Calculated properties

When a $\mathrm{Li_{Ag}}$ center (10-fold site) in triclinic Ag$_{8}$Ga$_{4}$Sr (P$\bar{1}$, no. 2) (1 out of 16) is calculated with hybrid DFT (HSE06), the substitution energy is -0.5 eV.

We ran r2SCAN+rVV10 on a $\mathrm{Zn_{Fe}}$ center in tetragonal CuFePt$_{6}$ (P4/mmm, no. 123) (1 out of 4) and found that its substitution energy is -0.2 eV.

We ran DFT (PBEsol) on In substituting for Y in Y3ScO6 (R-3) (1 in 12) and found that its substitution energy is 5.4 eV.

We ran DFT (PBEsol) on Hf substituting for Ti (site 4 of 4) in Ti8CN4 (P-4m2) (1 in 16) and found that its substitution energy is 0.2 eV.

We ran DFT (PBEsol) on a $\mathrm{Br_{Se}}$ center in tetragonal ordered Hg$_{0.5}$Zn$_{0.5}$Se (P$\bar{4}$m2, no. 115) (1 out of 16) and found that its substitution energy is 0.3 eV.

When a $\mathrm{Zn_{Cu}}$ center (next to 8 Al and 2 Ru) in tetragonal Al$_{8}$Cu$_{2}$IrRu (P422, no. 89) (1 out of 8) is calculated with hybrid DFT (HSE06), the substitution energy is 0.5 eV.

When a $\mathrm{S_{Sb}}$ center in tetragonal Ba$_{4}$BiOSb (I4mm, no. 107) (1 out of 5) is calculated with DFT (PBEsol) (remark: doubtful), the substitution energy is -0.8 eV.

When La substituting for Ca (site 2 of 2) in Ca3As2P (P-62m) (1 in 18) is calculated with DFT (PBEsol), the substitution energy is -0.4 eV.

When a $\mathrm{Li_{Si}}$ center (site 1 of 2) in monoclinic silica (C2/m, no. 12) (1 out of 12) is calculated with DFT (r2SCAN), the substitution energy is 10.2 eV.

When B substituting for Si in SiTe2 (C2/c) (1 in 12) is calculated with r2SCAN+D3(BJ)-ATM+SOC, the substitution energy is 1.6 eV.

We ran DFT (PBEsol) on a $\mathrm{Zn_{In}}$ center (site 1 of 3) in hexagonal Ag$_{2}$In (P$\bar{6}$m2, no. 187) (1 out of 16) and found that its substitution energy is -0.1 eV.

When a $\mathrm{Al_{Zn}}$ center in monoclinic Ga$_{2}$Ti$_{5}$Zn (C2/m, no. 12) (1 out of 4) is calculated with DFT (r2SCAN), the substitution energy is -0.7 eV.

When a $\mathrm{Bi_{Sn}}$ center in orthorhombic C$_{6}$Si$_{5}$Sn (Pmm2, no. 25) (1 out of 6) is calculated with MACE-MPA-0 (machine-learned potential), the substitution energy is 2.1 eV.

We ran PET-OMat-S (machine-learned potential) on a $\mathrm{Ge_{In}}$ center (site 6 of 7) in tetragonal In$_{11}$Ti$_{5}$ (P4mm, no. 99) (1 out of 22) and found that its substitution energy is -0.2 eV.

We ran DFT (r2SCAN) on Cr substituting for Mn in a sheet of VMn3Te8 (1 in 9) and found that its substitution energy is 0.0 eV.

We ran HSE06+D3(BJ) on a $\mathrm{As_{S}}$ center (site 1 of 4) in trigonal Bi$_{5}$S$_{4}$SbTe$_{5}$ (P3m1, no. 156) (1 out of 12) and found that its substitution energy is 1.2 eV.

When a $\mathrm{W_{Ti}}$ center (site 2 of 3) in trigonal Ga$_{6}$NTi$_{10}$ (P$\bar{3}$1m, no. 162) (1 out of 20) is calculated with DFT (r2SCAN), the substitution energy is 0.7 eV.

We ran rVV10 on a $\mathrm{Ba_{Cs}}$ center in trigonal Cs$_{2}$F$_{6}$Mo (P$\bar{3}$m1, no. 164) (1 out of 6) (remark: doubtful: it includes the strain energy of another functional's geometry) and found that its substitution energy is -2.3 eV.

When a $\mathrm{Sn_{Ge}}$ center in chalcopyrite zinc germanium arsenide (I$\bar{4}$2d, no. 122) (1 out of 8) is calculated with DFT (PBEsol), the substitution energy is 0.0 eV.

When a $\mathrm{Cd_{Zn}}$ center in tetragonal zinc bromide (I$\bar{4}$2d, no. 122) (1 out of 10) is calculated with PET-OMat-S+D3(BJ) (machine-learned potential), the substitution energy is 0.2 eV.

We ran DFT (r2SCAN) on Li substituting for Ag (next to 4 Ag, 5 Al and 4 Cu) in Ag3CuAl3 (I4mm) (1 in 15) and found that its substitution energy is -0.5 eV.

We ran PET-OMat-S (machine-learned potential) on a $\mathrm{Au_{Co}}$ center in rhombohedral CoNiSi$_{3}$Ta (R3m, no. 160) (1 out of 4) and found that its substitution energy is 2.5 eV.

We ran DFT (r2SCAN) on As substituting for P in Ni2PO5 (Fddd) (1 in 4) and found that its substitution energy is 4.2 eV.

When vanadium at the palladium position in cubic palladium diselenide (Pa$\bar{3}$, no. 205) (1 out of 8) is calculated with DFT (PBEsol), the substitution energy is -0.9 eV.